With optB88-vdW, we obtain for NbSn2S4Se2 [C2/m] an electronic density of states near the Fermi level (within about 0.4 eV) of 0.334 states/eV per atom.
With r2SCAN+SOC, we obtain for Al4Co3Pt [P4/mmm, #123] an electronic density of states near the Fermi level (within about 0.4 eV) of 0.454 states/eV per atom.
Calculations on neutral La on the Au site in AuCaCuLa [F-43m, #216] (32-atom supercell) with HSE06 yield an electronic density of states near the Fermi level (within about 0.4 eV) of 0.609 states/eV per atom.
Calculations on Nb substituting for Zr in AgPdZr [P4/nmm, #129] (on 1 of 8 sublattice sites) with r2SCAN+SOC yield an electronic density of states near the Fermi level (within about 0.4 eV) of 0.512 states/eV per atom.
With r2SCAN+D3(BJ), we obtain for a neutral Rh vacancy in Li2CuRhO4 [P2/m] (32-atom cell) (remark: doubtful: the cells may be in different spin or electronic states, so their differences needn't come from the stated change) an electronic density of states near the Fermi level (within about 0.4 eV) of 0.255 states/eV per atom and a spin polarization near the Fermi level of -64.29 %.
Calculations on a neutral O vacancy (next to 2 Ta) in Ba3CoTa2O9 [P-3m1] (30-atom cell) with HSE06 yield an electronic density of states near the Fermi level (within about 0.4 eV) of 0.087 states/eV per atom, a spin polarization near the Fermi level of -15.94 %, a total magnetic moment per cell of 5.576 μ_B and a highest spin magnetic moment among all atomic sites of 2.674 μ_B.
Calculations on neutral Ag on the Pd site in AgMg4Pd2Rh [R-3m, #166] (32-atom supercell) with LDA yield an electronic density of states near the Fermi level (within about 0.4 eV) of 0.400 states/eV per atom.
Calculations on Ta10IrPd [P-1] with HSE06 yield an electronic density of states near the Fermi level (within about 0.4 eV) of 0.520 states/eV per atom, a Voigt–Reuss–Hill shear modulus of 89.47 GPa, a Hill-averaged Young's modulus of 237.2 GPa, a highest Γ-point phonon frequency of the simulation cell of 196.8 cm⁻¹, a ΔE_mix vs. C2/m Ta5Pd and C2/m Ta5Ir of -1.362 meV atom⁻¹ and a νH of 0.326.
With HISS, we obtain for N3Nb2 [Pnma, #62] an electronic density of states near the Fermi level (within about 0.4 eV) of 0.166 states/eV per atom.
Calculations on Hf substituting for Au in auricupride (AuCu3) (on 1 of 8 sublattice sites) with r2SCAN+SOC yield an electronic density of states near the Fermi level (within about 0.4 eV) of 0.322 states/eV per atom.
With HSE06, we obtain for a neutral Sn-on-Sb antisite in La3SnSb2 [Immm] (30-atom cell) an electronic density of states near the Fermi level (within about 0.4 eV) of 0.517 states/eV per atom.
Calculations on C14 Co2Ta [P6_3/mmc, #194] with r²SCAN yield an electronic density of states near the Fermi level (within about 0.4 eV) of 1.234 states/eV per atom, a spin polarization near the Fermi level of -16.02 % and a highest spin magnetic moment among all atomic sites of 1.688 μ_B.